First-principles data

r2SCAN+rVV10//rev-vdW-DF2 run on the reaction H2* → 2 H* on Ru(0001) precovered with 1.9 PhEt per nm², 1.59 nm² cell, PhEt: ethylbenzene (remark: the same calculation in rev-vdW-DF2 missed its lab check on clean surfaces' barriers; the clean surface's cell may differ in width) finished: ΔΔE_TS (covered − clean, each vs. gas phase) = 0.15 eV
r2SCAN+rVV10//rev-vdW-DF2 run on the reaction Rh(acac)(cod)* → Rh(cyclo[CH2CH2CHCHCH2CHCHCH])(acac)* + H* on Rh(111) precovered with 10.2 H per nm², 1.57 nm² cell, acac: acetylacetonate, cod: 1,5-cyclooctadiene (remark: the same calculation in rev-vdW-DF2 missed its lab check on clean surfaces' barriers; the slab's lower magnetic state isn't used; it binds differently on the clean surface) finished: ΔΔE_TS (covered − clean, each vs. gas phase) = 0.52 eV
r2SCAN+rVV10//rev-vdW-DF2 run on the reaction MoCl5* → MoCl4* + Cl* on Mo(110) precovered with 7.1 CH3 per nm², 1.12 nm² cell (remark: the same calculation in rev-vdW-DF2 missed its lab check on clean surfaces' barriers; the layer rearranges into a higher form than its reference, and a lower one may exist; the clean surface's value is doubtful) finished: ΔΔE_TS (covered − clean, each vs. gas phase) = 4.85 eV
r2SCAN+rVV10//rev-vdW-DF2 run on reaction Ir(acac)3* → Ir(CH3C(O)CC(CH3)O)(acac)2* + H* on Ir(111) precovered with 3.7 NH per nm², 1.61 nm² cell, acac: acetylacetonate (remark: the same calculation in rev-vdW-DF2 missed its lab check on clean surfaces' barriers; the layer rearranges into a higher form than its reference, and a lower one may exist; the search may have missed a lower arrangement of the layer; it binds differently on the clean surface) finished: ΔΔE_TS (covered − clean, each vs. gas phase) = 1.12 eV